Task: estimate the r²SCAN+rVV10 result for N2 on a clean germanium (100) surface, p(2×2) reconstruction with asymmetric (buckled) dimers (coverage 0.78 per nm², intact).
Answer: q_ads (Bader, net) -0.02 e and vacuum level shift upon adsorption -0.07 eV

Task: estimate the r²SCAN+rVV10 result for SiH2I2 on θ = 0.5 ML O (threefold hollows, 2×1) on Mo(110) (coverage 0.89 per nm², intact) (remark: at best metastable, as a reacted form is lower in r2SCAN+rVV10).
Answer: q_ads (Bader, net) 0.15 e and work function change upon adsorption -0.94 eV

Task: estimate the rev-vdW-DF2 result for PF2 adsorbed on Co/Si-terminated CoSi(100).
Answer: total net Bader charge summed over the adsorbate atoms -0.46 e, adsorption-induced work function shift Δφ for a surface area of 1.17 nm² per adsorbate 0.30 eV and ω_max of the adsorbate (harmonic) 791 1/cm

Q: What does rev-vdW-DF2 give for CHCHCHCHCH_ads on tungsten (110)?
A: The total net Bader charge summed over the adsorbate atoms is -1.88 e, the adsorption-induced work function shift Δφ for a surface area of 1.14 nm² per adsorbate is -0.62 eV and the ω_max of the adsorbate (harmonic) is 3077 1/cm.

Q: What does r²SCAN+rVV10 give for SiMe3(OH) adsorbed on bare cubic TaN(100), distorted (coverage 0.65 per nm², intact) (remark: the thin slab distorts; the surface is metastable, as it has a lower form; at best metastable, as a reacted form is lower in r2SCAN+rVV10)?
A: The q_ads (Bader, net) is -0.03 e and the work function change upon adsorption is -0.64 eV.

Task: estimate the r²SCAN+rVV10 result for GaN(0001) with NH2 on three of every four top Ga atoms and NH3 on the fourth, with adsorbed HF (coverage 0.95 per nm², intact) (remark: the slab has an unscreened polarization field; at best metastable, as a reacted form is lower in r2SCAN+rVV10).
Answer: q_ads (Bader, net) -0.14 e and vacuum level shift upon adsorption 0.66 eV

Task: estimate the rev-vdW-DF2 result for SiI2OC(CH3)(CHC(CH3)(O)) on CoSi2(111) terminated by silicon.
Answer: total net Bader charge summed over the adsorbate atoms -1.35 e, adsorption-induced work function shift Δφ for a surface area of 1.49 nm² per adsorbate -0.42 eV and ω_max of the adsorbate (harmonic) 3034 1/cm

Task: estimate the r²SCAN+rVV10 result for SiCl4 on clean β-Si3N4(10-10) (coverage 0.76 per nm², intact) (remark: at best metastable, as a reacted form is lower in r2SCAN+rVV10).
Answer: q_ads (Bader, net) 0.04 e and vacuum level shift upon adsorption -0.88 eV

Task: estimate the rev-vdW-DF2 result for CCHCHCCCH2CH2CO_ads on iridium (211).
Answer: total net Bader charge summed over the adsorbate atoms -0.88 e, adsorption-induced work function shift Δφ for a surface area of 1.09 nm² per adsorbate -1.01 eV and ω_max of the adsorbate (harmonic) 3028 1/cm

Task: estimate the r²SCAN+rVV10 result for 2,4-dimethyl-1,3-pentadiene adsorbed on hydroxylated α-Al2O3(0001), with 15.3 bridging OH per nm² (coverage 0.73 per nm², intact).
Answer: q_ads (Bader, net) 0.03 e and vacuum level shift upon adsorption -0.07 eV

Task: estimate the rev-vdW-DF2 result for CH3C(CH)CH3 adsorbed on Al-terminated γ-TiAl(110).
Answer: total net Bader charge summed over the adsorbate atoms -1.78 e, adsorption-induced work function shift Δφ for a surface area of 1.37 nm² per adsorbate -0.20 eV and ω_max of the adsorbate (harmonic) 2992 1/cm

Task: estimate the r²SCAN+rVV10 result for F on freestanding ML-WSe2 (coverage 0.66 per nm²).
Answer: q_ads (Bader, net) -0.58 e, vacuum level shift upon adsorption 0.37 eV and unsigned net spin moment of the adsorbate by Hirshfeld population analysis 0.29 μ_B

Q: What does r²SCAN+rVV10 give for thiophene adsorbed on bare RuAl(110) (coverage 1.00 per nm², intact) (remark: at best metastable, as a reacted form is lower in r2SCAN+rVV10)?
A: The q_ads (Bader, net) is -1.07 e and the work function change upon adsorption is -0.69 eV.

Q: What does r²SCAN+rVV10 give for RuO4 adsorption on fluorinated monoclinic HfO2(001), bridging F coverage 7.6 nm⁻² (coverage 0.95 per nm², intact) (remark: one of several forms of this termination; the surface is metastable, as it has a lower form)?
A: The q_ads (Bader, net) is -0.01 e and the vacuum level shift upon adsorption is -0.48 eV.

Q: What does r²SCAN+rVV10 give for O2 on the bare (110) surface of rutile TiO2 (coverage 0.87 per nm², intact)?
A: The q_ads (Bader, net) is 0.00 e, the vacuum level shift upon adsorption is -0.19 eV and the unsigned net spin moment of the adsorbate by Hirshfeld population analysis is 1.95 μ_B.

Q: What does rev-vdW-DF2 give for atomic Cl adsorbed on Si-terminated C54-TiSi2(111) precovered with 10.3 Cl per nm² (1.36 nm² cell) (remark: the surface itself rearranges; the layer rearranges into a lower form than its reference; the layer has a lower arrangement that the search missed; may include a further rebuilding of the surface)?
A: The total net Bader charge summed over the adsorbate atoms is -0.67 e, the adsorption-induced work function change is 0.00 eV and the ω_max of the adsorbate (harmonic) is 289 1/cm.

Q: What does rev-vdW-DF2 give for Ru(dmbd)(CO)3 adsorbed on Ru(0001) precovered with 5.0 O per nm² (1.59 nm² cell, dmbd: 2,3-dimethylbutadiene)?
A: The total net Bader charge summed over the adsorbate atoms is -1.06 e, the adsorption-induced work function change is -0.82 eV and the ω_max of the adsorbate (harmonic) is 3122 1/cm.

Q: What does r²SCAN+rVV10 give for NH3 adsorbed at the bare (100) facet of TiC (coverage 0.82 per nm², intact)?
A: The q_ads (Bader, net) is 0.05 e and the work function change upon adsorption is -0.66 eV.

Task: estimate the rev-vdW-DF2 result for CH2C_ads on nickel (111).
Answer: total net Bader charge summed over the adsorbate atoms -0.41 e, adsorption-induced work function shift Δφ for a surface area of 0.85 nm² per adsorbate -0.34 eV and ω_max of the adsorbate (harmonic) 3072 1/cm

Q: What does r²SCAN+rVV10 give for SiMe3F adsorbed on Si(100)-(2×1), with one H on each dimer atom (coverage 0.85 per nm², intact)?
A: The q_ads (Bader, net) is -0.03 e and the vacuum level shift upon adsorption is -0.45 eV.

Task: estimate the rev-vdW-DF2 result for SiH2 adsorbed on Mo/Si-terminated tetragonal MoSi2(110).
Answer: total net Bader charge summed over the adsorbate atoms -0.37 e, adsorption-induced work function shift Δφ for a surface area of 1.25 nm² per adsorbate -0.03 eV and ω_max of the adsorbate (harmonic) 2135 1/cm

Q: What does rev-vdW-DF2 give for CF2C(O)CCO_ads on copper (111)?
A: The total net Bader charge summed over the adsorbate atoms is -0.76 e, the adsorption-induced work function shift Δφ for a surface area of 0.9 nm² per adsorbate is 0.89 eV and the ω_max of the adsorbate (harmonic) is 2059 1/cm.

Task: estimate the rev-vdW-DF2 result for SiH2CH3 on δ-Ni2Si(100), Ni-terminated, in the b < a < c axis setting.
Answer: total net Bader charge summed over the adsorbate atoms 0.18 e, adsorption-induced work function shift Δφ for a surface area of 1.05 nm² per adsorbate -0.31 eV and ω_max of the adsorbate (harmonic) 3029 1/cm

Q: What does r²SCAN+rVV10 give for SiCl4 on GaAs(100)-(2×2) whose top layer is As dimers, each capped by one H (coverage 0.78 per nm², intact)?
A: The q_ads (Bader, net) is -0.03 e and the vacuum level shift upon adsorption is -0.11 eV.